DFT results

ScTiN2 [P4/mmm]; SevenNet-0 (machine-learned potential); energy of mixing ΔE_mix (reference states: TiN and ScN, both in space group Fm-3m): 24.86 meV per atom